Computed values

Within r2SCAN, a Ni$_{\mathrm{V}}$ center in V$_{2}$AlC in No. 194 is found to have a μ(Ni) of 0 Bohr magnetons, an Ω$_{rel}$ of -1.1 Å^3, a d$_{min}$(Ni-C) of 2.05 Å and a d$_{min}$(Ni-Al) of 2.64 Å.